{"formula": "Pd5SnSi", "sg": "No. 123", "case": "(101) surface plane, terminated by half a layer of Pd over Pd and Pd", "xc": "r2SCAN", "surface energy [J m-2]": 1.54}
{"formula": "Ca5Sb3", "sg": "No. 193", "case": "(0001) surface plane, terminated by half a layer of Ca over Ca3Sb3", "xc": "r2SCAN+rVV10", "surface energy [J m-2]": 0.64}
{"formula": "Y2Co2In", "sg": "Cmmm", "case": "(110) surface, ending in Y over Co", "xc": "r2SCAN", "surface energy [J m-2]": 1.41}
{"formula": "Eu2PI", "sg": "R-3m", "case": "(10-11) surface, ending in half a plane of I over Eu", "xc": "r2SCAN+rVV10", "surface energy [J m-2]": 0.79}
{"formula": "Cu3Si", "sg": "No. 139", "case": "(101) surface plane, terminated by half a layer of Cu over Cu, Cu and Si", "xc": "r2SCAN", "surface energy [J m-2]": 1.62}
{"formula": "ZnCoF6", "sg": "No. 148", "case": "(0001) surface plane, terminated by half a layer of Zn over 3 F", "xc": "r2SCAN+U", "surface energy [J m-2]": 0.48}
{"formula": "Tb3WO6(BO3)", "sg": "P63", "case": "(11-20) surface, ending in Tb over TbO2", "xc": "r2SCAN", "surface energy [J m-2]": 1.12}
{"formula": "V3GaC2", "sg": "No. 194", "case": "(10-10) surface plane, terminated by 0.5 Ga (out of VGa) over V (out of VC), C (out of VC), VGa0.5 (out of VGa) and VC", "xc": "r2SCAN", "surface energy [J m-2]": 2.02}
{"formula": "Heusler-type Mn3Si", "case": "(110) surface plane, terminated by Mn3Si over Mn3Si", "xc": "r2SCAN", "surface energy [J m-2]": 1.78}
{"formula": "YAgSn2Se4", "sg": "No. 10", "case": "(001) surface plane, terminated by half a layer of Sn over 2 Se", "xc": "r2SCAN+rVV10", "surface energy [J m-2]": 0.34}
{"formula": "KErTe2", "sg": "R-3m", "case": "(10-14) surface, ending in Te over KEr", "xc": "r2SCAN+rVV10", "surface energy [J m-2]": 0.41}
{"formula": "B20 RhSi", "sg": "No. 198", "case": "(210) surface plane, terminated by Si over Si", "xc": "r2SCAN", "surface energy [J m-2]": 1.68}
{"formula": "Li2Nd2Si3", "sg": "No. 63", "case": "(001) surface plane, terminated by Li over Si", "xc": "r2SCAN", "surface energy [J m-2]": 1.05}
{"formula": "K4OBr2", "sg": "I4/mmm", "case": "(101) surface, ending in half a plane of K over Br", "xc": "r2SCAN+rVV10", "surface energy [J m-2]": 0.32}
{"formula": "orthorhombic ZnGeN2", "sg": "Pna21", "case": "(100) surface, ending in ZnGeN2 over ZnGeN2", "xc": "r2SCAN", "surface energy [J m-2]": 1.84}
{"formula": "Cs2KCoF6", "sg": "No. 71", "case": "(101) surface plane, terminated by half a layer of K over Cs", "xc": "r2SCAN+U", "surface energy [J m-2]": 0.37}
{"formula": "C6H8Ag2N4O6S", "sg": "No. 2", "case": "(11-1) surface plane, terminated by H (out of HO2) over CNO, 2 H, 2 O (out of HO2) and AgH", "xc": "r2SCAN+rVV10", "surface energy [J m-2]": 0.35}
{"formula": "SrY2RhO6", "sg": "No. 14", "case": "(010) surface plane, terminated by O over O, O and Y", "xc": "r2SCAN", "surface energy [J m-2]": 1.10}
{"formula": "KCaBr3", "sg": "Pnma", "case": "(010) surface, ending in half a plane of KBr over Br", "xc": "r2SCAN+rVV10", "surface energy [J m-2]": 0.41}
{"formula": "ErTiSi", "sg": "No. 129", "case": "(101) surface plane, terminated by half a layer of Si over Ti", "xc": "r2SCAN", "surface energy [J m-2]": 1.83}
{"formula": "TbMgSn", "sg": "No. 139", "case": "(001) surface plane, terminated by Tb over Sn", "xc": "r2SCAN", "surface energy [J m-2]": 0.81}
{"formula": "Ba5P4", "sg": "No. 62", "case": "(001) surface plane, terminated by 2 Ba over 2 Ba and P", "xc": "r2SCAN+rVV10", "surface energy [J m-2]": 0.56}
{"formula": "BaGeF6", "sg": "R-3", "case": "(10-10) surface, ending in F over F and F", "xc": "r2SCAN", "surface energy [J m-2]": 0.38}
{"formula": "Cu2ZnSiTeS3", "sg": "Cm", "case": "(010) surface, ending in S over Cu", "xc": "r2SCAN", "surface energy [J m-2]": 0.47}
{"formula": "Mg2PtZn3", "sg": "R-3m", "case": "(10-11) surface, ending in half a plane of Zn over Mg", "xc": "r2SCAN", "surface energy [J m-2]": 1.29}
{"formula": "Sc4Pd2CuGa", "sg": "No. 166", "case": "(11-20) surface plane, terminated by Sc4Pd2CuGa over Sc4Pd2CuGa", "xc": "r2SCAN", "surface energy [J m-2]": 1.32}
{"formula": "AgCoPtO4", "sg": "No. 74", "case": "(101) surface plane, terminated by half a layer of Co over Ag", "xc": "r2SCAN+U", "surface energy [J m-2]": 1.54}
{"formula": "β-SrCN2", "case": "(11-20) surface plane, terminated by SrCN2 over SrCN2", "xc": "r2SCAN", "surface energy [J m-2]": 0.65}
{"formula": "BaNb2O6", "sg": "Pbam", "case": "(100) surface, ending in O over O and O", "xc": "r2SCAN", "surface energy [J m-2]": 0.78}
{"formula": "Y2Ru2Si2C", "sg": "No. 12", "case": "(001) surface plane, terminated by half a layer of C over Y", "xc": "r2SCAN", "surface energy [J m-2]": 2.09}
{"formula": "In(SeO3)(OH)", "sg": "No. 2", "case": "(001) surface plane, terminated by 2 O over Se", "xc": "r2SCAN", "surface energy [J m-2]": 0.30}
{"formula": "V4GeC2As", "sg": "No. 187", "case": "(0001) surface plane, terminated by half a layer of As over V", "xc": "r2SCAN", "surface energy [J m-2]": 1.44}